First-principles data

formula & symmetry & system & functional & E_vac − EF [eV] \\
\hline
cubic TiW2Mn(110) surface & F-43m & d_slab = 10.8 Å & rMS-RPBEl & 4.6 \\